When Yb2ScTaO6 (R3) is calculated with r2SCAN meta-GGA, the electronic permittivity by r2SCAN is 9.75.